DFT results

(001)-oriented polar orthorhombic Hf0.5Zr0.5O2 (space group Pca2_1) between short-circuited (110)-oriented molybdenum electrodes, 8 cation planes thick, ordered alloy, bcc Mo strained to fit the film, abrupt single-domain model, polarization counted from cubic fluorite, with Nb in place of all the outermost cations and 1/2 O added for each outermost cation at its top interface, polarized toward the top interface, planes counted from the interface that the polarization points away from | r²SCAN+rVV10 (remark: not checked against measurements) | average atoms-in-molecules (AIM) charge per cation in cation layer 1: 2.45 e | average atoms-in-molecules (AIM) charge per cation in cation layer 2: 2.67 e | average atoms-in-molecules (AIM) charge per cation in cation layer 3: 2.67 e | average atoms-in-molecules (AIM) charge per cation in cation layer 4: 2.67 e | average atoms-in-molecules (AIM) charge per cation in cation layer 5: 2.67 e | average atoms-in-molecules (AIM) charge per cation in cation layer 6: 2.67 e